Within r2SCAN meta-GGA, (111) cleavage with Sn replacing Ir atoms at the fracture plane in cubic Ir [#225] (Γ_Sn = 3.91 nm⁻² (1 per 4 primitive 2D cells), cell charge q = 0, cleaved between atomic planes spaced by 2.22 Å) is found to have a traction at a rigid opening displacement of 0.25 Å of 31.3 GPa, a traction at a rigid opening displacement of 0.45 Å of 35.7 GPa, a traction at a rigid opening displacement of 0.65 Å of 32.4 GPa, a traction at a rigid opening displacement of 0.9 Å of 25.3 GPa, a traction at a rigid opening displacement of 1.4 Å of 12.9 GPa and a traction at a rigid opening displacement of 2.2 Å of 3.70 GPa.